Calculated properties

surface of dried amorphous SiO2, with exposed Si atoms under strain and 1.4 free OH per square nanometre, surface O atom (bonded to Si, and to Hf of the adsorbate; 0.9 Å below the adsorbate-free surface's top heavy atom; one of 2 alike) beside reacted HfBr4 (split into Br3Hf (on O and Si) and Br (on Si)), adsorbed at an areal density of 0.69/nm²; r2SCAN+rVV10 (remark: one small patch, and a learned potential made the glass; the surface is metastable, as it has a lower form; other products may be lower); O–Si bond length: 1.61 Å; oxygen–hafnium bond distance to the adsorbate: 1.90 Å